Simulation summary

compound & symmetry & method & remark & formation enthalpy [eV atom⁻¹] \\
\hline
orthorhombic InH₃ & Immm, orthorhombic & HSE06+D3(BJ) & doubtful: it includes the strain energy of another functional's geometry & 0.43 \\
orthorhombic Al₆Ru₃Ti₂Hf & Imm2, orthorhombic & DFT-LDA & - & -0.55 \\
hexagonal HfNbS₄ & P6̄m2, hexagonal & DFT-LDA & doubtful: it includes the strain energy of another functional's geometry & -1.33 \\
orthorhombic Os₅MnV₄ & Amm2, orthorhombic & PET-OMat-S (machine-learned potential) & - & -0.15 \\
NbNi6Ga & P-6m2 & r2SCAN meta-GGA & - & -0.23 \\
monoclinic AgYS₂ & P2/m, monoclinic & AM05 & - & -1.29 \\
rhombohedral Te₄O₉ & R3̄, rhombohedral & r2SCAN+D3(BJ) & - & -1.07 \\
tetragonal AgRaSF & P4/nmm, tetragonal & r2SCAN meta-GGA & - & -2.21 \\
tetragonal SnNiAu & P4/nmm, tetragonal & r2SCAN meta-GGA & - & -0.08 \\
trigonal GaInSr & P3m1, trigonal & BEEF-vdW & - & -0.40 \\
trigonal Al₅InP₃Sb₃ & P3m1, trigonal & LAK & doubtful: it includes the strain energy of another functional's geometry & -0.34 \\
SnSi5 & P2/m & r2SCAN meta-GGA & - & 0.09 \\
kesterite Cu2ZnGeS4 & I-4 & MS0 & - & -0.45 \\
Ta3NbNi2 & Amm2 & r2SCAN meta-GGA & - & -0.09 \\
tetragonal Cu₂NiPt & I4̄m2, tetragonal & HSE06 hybrid DFT & doubtful: it includes the strain energy of another functional's geometry & -0.04 \\
HfNbCS & P-6m2 & vdW-DF2 & - & -1.09 \\
orthorhombic SnSi₁₁ & Pmm2, orthorhombic & r2SCAN meta-GGA & - & 0.05 \\
tetragonal MgCs₂I₄ & I4/mmm, tetragonal & PET-MAD-S 1.6 (machine-learned potential) & - & -1.70 \\
tetragonal SrSe₃ & P4̄2₁m, tetragonal & DFT (PBEsol) & - & -1.01 \\
rhombohedral CdCaSe₂ & R3̄m, rhombohedral & SevenNet-l3i5 (machine-learned potential) & - & -1.23 \\
rhombohedral ordered Ba₀.₅Sr₀.₅Te & R3m, rhombohedral & SCAN & - & -1.93 \\
tetragonal AgPtMg₂ & P4/mmm, tetragonal & SCAN+rVV10 & - & -0.65 \\
Pt5Cu4 & I4/mmm & r2SCAN meta-GGA & - & -0.12 \\
orthorhombic PtAg₅Y₂P₂ & Fmm2, orthorhombic & DFT (PBEsol) & - & -0.50 \\